Calculated properties

step CH3OH* + F* → CH3O* + HF* on Mo(110) with a preadsorbed F coverage of 10.7 nm⁻², supercell area of 1.12 nm² | r2SCAN+rVV10//rev-vdW-DF2 (remark: the same calculation in rev-vdW-DF2 missed its lab check on clean surfaces' barriers; an adsorbed state may be short-lived; the layer has a lower arrangement that the search missed) | transition-state energy relative to the separately adsorbed products: 0.50 eV
elementary step Rh(CO)4* → Rh(CO)3* + CO* on Rh(111) in the presence of 4.0 preadsorbed CO per nm², supercell area of 1.01 nm² | optB88-vdW//rev-vdW-DF2 (remark: this method puts whole depositions too far uphill; a ligand is bound by another atom than usual) | reaction energy for separately adsorbed reactants and products: -0.40 eV